Calculated properties

* monoclinic HfO2 (space group P21/c), lithium interstitial paired with calcium incorporated on the hafnium sublattice, charge -1, atom: Ca with 7 O at 2.22 to 2.41 Å and 1 Li at 2.33 Å, part of the defect: HSE06 ΔSCF on r²SCAN geometries (remark: such values missed their lab check, which had only other elements) Ca 2p core-level shift with respect to Ca_Hf in the -2 charge state 0.25 eV